- gaseous AsOI2, name: diiodooxoarsenic: ωB97X-D3(BJ) As-O internuclear distance 1.622 Å, center–ligand internuclear distance R(As–I) 2.519 Å, bond angle ∠(I–As–I) 105 degrees, angle I-As-O 112 degrees